First-principles data

Task: estimate the RPBE on rescaled r2SCAN geometries result for Ar trapped at a vacancy of Ir in IrAl (space group Pm-3m) (remark: not checked against measurements; the real crystal is probably full of vacancies, unlike this ideal one; the small cell strains the interstitial, raising its energy).
Answer: log10 of the vacancy concentration per host atom required to trap 50% of the Ar at 100 °C -88.6, log10 of the vacancy concentration per host atom required to trap 50% of the Ar at 400 °C -49.0 and log10 of the vacancy concentration per host atom required to trap 50% of the Ar at 800 °C -30.7

Q: What does PBEsol on rescaled r2SCAN geometries give for Ar bound to the C vacancy in Ti$_2$AlC (space group P6$_3$/mmc, #194) (remark: not checked against measurements)?
A: The log10 of the vacancy concentration per host atom required to trap 50% of the Ar at 100 °C is -9.1, the log10 of the vacancy concentration per host atom required to trap 50% of the Ar at 400 °C is -5.2 and the log10 of the vacancy concentration per host atom required to trap 50% of the Ar at 800 °C is -3.4.

Task: estimate the r2SCAN+rVV10 on rescaled r2SCAN geometries result for Ar trapped at a vacancy of Si in ZrSi2 (space group Cmcm) (the lowest of the inequivalent Si sites) (remark: not checked against measurements; includes the vacancy's move to another kind of site).
Answer: log10 of the vacancy concentration per host atom required to trap 50% of the Ar at 100 °C -50.5, log10 of the vacancy concentration per host atom required to trap 50% of the Ar at 400 °C -28.2 and log10 of the vacancy concentration per host atom required to trap 50% of the Ar at 800 °C -17.8

Q: What does r2SCAN meta-GGA give for Ar bound to the Ru vacancy in Ru$_2$Al$_3$ (space group I4/mmm, #139) (remark: not checked against measurements; the small cell strains the interstitial, raising its energy)?
A: The log10 of the vacancy concentration per host atom required to trap 50% of the Ar at 100 °C is -68.2, the log10 of the vacancy concentration per host atom required to trap 50% of the Ar at 400 °C is -38.2 and the log10 of the vacancy concentration per host atom required to trap 50% of the Ar at 800 °C is -24.4.

Task: estimate the RPBE on rescaled r2SCAN geometries result for Ar bound to the Ti vacancy in TiAlN$_2$ (space group I4$_1$/amd, #141) (remark: not checked against measurements; the small cell strains the interstitial, raising its energy; the lone vacancy reconstructs, with one Al atom moved from its own site to a site of Ti).
Answer: log10 of the vacancy concentration per host atom required to trap 50% of the Ar at 100 °C -65.2, log10 of the vacancy concentration per host atom required to trap 50% of the Ar at 400 °C -36.1 and log10 of the vacancy concentration per host atom required to trap 50% of the Ar at 800 °C -22.6

Task: estimate the RPBE on rescaled r2SCAN geometries result for Ar trapped at a vacancy of N in TaN (space group P-62m) (remark: not checked against measurements; the small cell strains the interstitial, raising its energy).
Answer: log10 of the vacancy concentration per host atom required to trap 50% of the Ar at 100 °C -26.0, log10 of the vacancy concentration per host atom required to trap 50% of the Ar at 400 °C -14.7 and log10 of the vacancy concentration per host atom required to trap 50% of the Ar at 800 °C -9.5

Q: What does PBEsol on rescaled r2SCAN geometries give for Ar bound to the Pt vacancy in PtAl$_2$ (space group Fm-3m, #225) (remark: not checked against measurements; the lowest interstitial has a host atom off its site, which may take a high barrier to reach; in the undisturbed crystal it would dissolve less, bind to vacancies much more strongly and perhaps move faster)?
A: The log10 of the vacancy concentration per host atom required to trap 50% of the Ar at 100 °C is -23.5, the log10 of the vacancy concentration per host atom required to trap 50% of the Ar at 400 °C is -13.0 and the log10 of the vacancy concentration per host atom required to trap 50% of the Ar at 800 °C is -8.1.